Simulation summary

formula; system; theory; remark; result
substrate-free ZrO₂ film with a thickness of 8 cation layers, cut parallel to the (011) plane of the polar Pca21 crystal; P ∥ c, F⁻(ads) on the P+ face and substitutional F_O on the P− face, 1 of each per 38 Å² cell; r²SCAN+rVV10; "not checked against measurements; the k-mesh can miss a band edge"; "electron affinity χ of the positively poled surface, referenced to the bulk conduction band minimum 4.11 eV; Eea relative to the bulk conduction-band edge (negatively polarised face) 2.15 eV"
freestanding HfO₂ membrane with (001) faces and 6 cation layers, derived from the monoclinic P21/c polymorph; clean surface, 1×2 supercell; one-shot HSE06 on r²SCAN+rVV10 orbitals and geometries; "not checked against measurements; the k-mesh can miss a band edge"; E_vac − E_CBM(bulk) averaged over both faces 3.04 eV
substrate-free Hf₀.₅Zr₀.₅O₂ film with a thickness of 4 cation layers, cut parallel to the (010) plane of the polar Pca21 crystal; polar axis: c, ordering: alternate Hf and Zr planes, adsorbates: none; r²SCAN+rVV10; "not checked against measurements; the k-mesh can miss a band edge"; E_vac − E_CBM(bulk) averaged over both faces 3.14 eV